W (wolfram) in No. 229, under [221] uniaxial tensile stress
functional: RPBE
true tensile stress at 15% strain: 31.7 GPa
true tensile stress at 17.5% strain: 34.6 GPa
true tensile stress at 20% strain: 36.7 GPa
true tensile stress at 22.5% strain: 38.3 GPa
true tensile stress at 25% strain: 39.3 GPa
true tensile stress at 26.4% strain: 39.4 GPa

AlN (aluminium nitride) in No. 186, ordered alloy with Sc on 1 of 2 Al sites, wurtzite phase, neutral AlScN2 cell with P3m1 symmetry, Sc ordered in complete (0001) layers, under uniaxial tensile stress along [0001]
functional: RPBE
true tensile stress at 15% strain: 23.9 GPa
true tensile stress at 17.5% strain: 25.1 GPa
true tensile stress at 20% strain: 24.8 GPa
true tensile stress at 22.5% strain: 22.7 GPa

GaAs (gallium monoarsenide) in No. 216, ordered alloy with P on 1 of 4 As sites, electrically neutral P-43m cell of Ga4As3P, tensile test along [111], fully relaxed apart from the imposed strain
functional: DFT-PBEsol
true tensile stress at 1% strain: 1.36 GPa
true tensile stress at 2.5% strain: 3.30 GPa
true tensile stress at 5% strain: 6.36 GPa
true tensile stress at 7.5% strain: 8.99 GPa
true tensile stress at 10% strain: 11.1 GPa
true tensile stress at 12.5% strain: 12.7 GPa

Cu in Fm-3m, under a constant hydrostatic tension of 2 GPa, in tension along [100], other stresses relaxed, stress and strain counted from the hydrostatic state
functional: DFT-PBEsol
remark: past the first instability in r2SCAN
true tensile stress at 42.5% strain: 26.7 GPa

CoSi2 (cobalt disilicide) in No. 225, C1 (fluorite) structure, hydrostatic pressure held at 8 GPa, pulled along [111] with the remaining stresses relaxed to that hydrostatic state, stress and strain zeroed after pressurization
functional: DFT-r2SCAN
remark: the structure may change to another form before the highest stress
true tensile stress at 10% strain: 15.6 GPa
true tensile stress at 12.5% strain: 19.7 GPa
true tensile stress at 15% strain: 24.9 GPa
true tensile stress at 17.5% strain: 29.5 GPa
true tensile stress at 20% strain: 33.5 GPa
true tensile stress at 22.5% strain: 36.8 GPa

TaN in P-6m2, WC-type structure, in tension along [10-10], other stresses relaxed
functional: DFT-PBEsol
true tensile stress at 1% strain: 5.72 GPa
true tensile stress at 2.5% strain: 14.1 GPa
true tensile stress at 5% strain: 27.2 GPa
true tensile stress at 7.5% strain: 38.6 GPa
true tensile stress at 10% strain: 48.4 GPa
true tensile stress at 12.5% strain: 56.3 GPa

GaP in F-43m, in tension along [111], other stresses relaxed
functional: RPBE
true tensile stress at 1% strain: 1.42 GPa
true tensile stress at 2.5% strain: 3.47 GPa
true tensile stress at 5% strain: 6.58 GPa
true tensile stress at 7.5% strain: 9.18 GPa
true tensile stress at 10% strain: 11.1 GPa
true tensile stress at 12.5% strain: 12.3 GPa

WSi2 (tungsten silicide) in No. 139, C11b lattice, tensile axis [001], 4 GPa isotropic pressure maintained, all other σ_ij relaxed, σ and ε taken from the pressurized state
functional: DFT-PBEsol
remark: past the first instability in r2SCAN
true tensile stress at 10% strain: 34.4 GPa
true tensile stress at 12.5% strain: 37.6 GPa
true tensile stress at 15% strain: 39.2 GPa
true tensile stress at 17.5% strain: 40.1 GPa
true tensile stress at 20% strain: 39.8 GPa
true tensile stress at 22.5% strain: 39.0 GPa

Mo in Im-3m, under a constant hydrostatic tension of 2 GPa, in tension along [111], other stresses relaxed, stress and strain counted from the hydrostatic state
functional: DFT-r2SCAN
true tensile stress at 1% strain: 2.50 GPa
true tensile stress at 2.5% strain: 6.08 GPa
true tensile stress at 5% strain: 11.3 GPa
true tensile stress at 7.5% strain: 15.6 GPa
true tensile stress at 10% strain: 18.9 GPa
true tensile stress at 12.5% strain: 21.5 GPa

LiTaO3 (lithium metatantalate) in No. 161, LiNbO3 structure, under uniaxial tensile stress along [10-11]
functional: DFT-PBEsol
true tensile stress at 8.5% strain: 12.4 GPa
true tensile stress at 10% strain: 12.2 GPa

Si (elemental silicon) in No. 227, under [111] uniaxial tensile stress
functional: DFT-r2SCAN
true tensile stress at 15% strain: 20.6 GPa
true tensile stress at 17.5% strain: 21.4 GPa
true tensile stress at 20% strain: 21.3 GPa
true tensile stress at 22.5% strain: 20.5 GPa

NiSi (nickel monosilicide) in No. 62, isostructural with MnP, axes chosen so that b < a < c, one-dimensional strain normal to (100), lateral dimensions held constant
functional: DFT-PBEsol
remark: not well converged with the k-mesh, so an early peak may not be real
true tensile stress at 1.2% strain: 3.53 GPa
true tensile stress at 3% strain: 8.07 GPa
true tensile stress at 6% strain: 14.1 GPa
true tensile stress at 9% strain: 19.5 GPa
true tensile stress at 12% strain: 23.3 GPa
true tensile stress at 15% strain: 26.4 GPa

Al2O3 (aluminum(III) oxide) in No. 167, corundum structure, uniaxial strain perpendicular to (11-20), in-plane lattice parameters fixed
functional: RPBE
true tensile stress at 1.2% strain: 5.00 GPa
true tensile stress at 3% strain: 11.9 GPa
true tensile stress at 6% strain: 21.6 GPa
true tensile stress at 9% strain: 28.7 GPa
true tensile stress at 12% strain: 32.5 GPa

Ru in P63/mmc, in tension along [2-1-10], other stresses relaxed
functional: RPBE
true tensile stress at 13.8% strain: 27.0 GPa
true tensile stress at 15% strain: 25.5 GPa

NbN (niobium(III) nitride) in No. 225, under [100] uniaxial tensile stress
functional: DFT-PBEsol
remark: in r2SCAN the structure is unstable, or nearly so, even before it's strained
true tensile stress at 1% strain: 6.45 GPa
true tensile stress at 2.5% strain: 14.2 GPa
true tensile stress at 5% strain: 23.3 GPa
true tensile stress at 7.5% strain: 28.3 GPa
true tensile stress at 10% strain: 31.1 GPa
true tensile stress at 12.5% strain: 31.9 GPa

Co (cobalt metal) in No. 194, stretched along [2-1-10] with all other stress components relaxed to a constant 4 GPa hydrostatic pressure, stress and strain in excess of their hydrostatic values
functional: DFT-PBEsol
true tensile stress at 10% strain: 13.7 GPa

Rh in Fm-3m, under a constant hydrostatic tension of 2 GPa, in tension along [100], other stresses relaxed, stress and strain counted from the hydrostatic state
functional: RPBE
true tensile stress at 1% strain: 2.77 GPa
true tensile stress at 2.5% strain: 6.78 GPa
true tensile stress at 5% strain: 12.9 GPa
true tensile stress at 7.5% strain: 18.2 GPa
true tensile stress at 10% strain: 22.5 GPa

NiAl in Pm-3m, in uniaxial strain normal to (100), lateral lattice held
functional: DFT-r2SCAN
remark: run without spin, though a magnetic state lies lower at the highest stress; past the first instability in r2SCAN
true tensile stress at 39% strain: 32.5 GPa
true tensile stress at 42% strain: 33.3 GPa
true tensile stress at 45% strain: 34.1 GPa
true tensile stress at 48% strain: 34.7 GPa
true tensile stress at 51% strain: 35.2 GPa
true tensile stress at 54% strain: 35.5 GPa

InAs (indium monoarsenide) in No. 216, under [110] uniaxial tensile stress
functional: DFT-r2SCAN
true tensile stress at 15% strain: 7.97 GPa
true tensile stress at 17.5% strain: 8.62 GPa
true tensile stress at 20% strain: 9.10 GPa
true tensile stress at 22.5% strain: 9.32 GPa
true tensile stress at 25% strain: 9.26 GPa
true tensile stress at 27.5% strain: 8.67 GPa

RuAl (ruthenium monoaluminide) in No. 221, under [211] uniaxial tensile stress
functional: RPBE
true tensile stress at 1% strain: 2.60 GPa
true tensile stress at 2.5% strain: 6.16 GPa
true tensile stress at 5% strain: 11.3 GPa
true tensile stress at 7.5% strain: 15.3 GPa
true tensile stress at 10% strain: 18.5 GPa
true tensile stress at 12.5% strain: 20.9 GPa

C in Fd-3m, in tension along [211], other stresses relaxed
functional: DFT-PBEsol
true tensile stress at 14% strain: 95.7 GPa
true tensile stress at 14.5% strain: 95.6 GPa
true tensile stress at 15% strain: 95.0 GPa
true tensile stress at 15.6% strain: 93.3 GPa

MoSi2 in I4/mmm, C11b structure, in uniaxial strain normal to (100), lateral lattice held
functional: DFT-PBEsol
true tensile stress at 1.2% strain: 4.85 GPa
true tensile stress at 3% strain: 11.5 GPa
true tensile stress at 6% strain: 21.1 GPa
true tensile stress at 9% strain: 28.8 GPa
true tensile stress at 12% strain: 35.0 GPa
true tensile stress at 15% strain: 39.8 GPa

TaAl3 in I4/mmm, D022 structure, in tension along [001], other stresses relaxed
functional: DFT-PBEsol
true tensile stress at 15% strain: 27.5 GPa

GaN (gallium mononitride) in No. 186, hexagonal wurtzite, tensile loading parallel to [10-11], cell otherwise free to deform
functional: RPBE
true tensile stress at 15% strain: 28.5 GPa
true tensile stress at 16.4% strain: 29.2 GPa
true tensile stress at 17.5% strain: 29.0 GPa
true tensile stress at 18.1% strain: 27.9 GPa